Task: estimate the DFT-PBEsol result for a (100) slab of AgAlHg2Se4 (space group I-42m) (thickness t = 9.0 Å).
Answer: conduction band minimum below the vacuum level 4.6 eV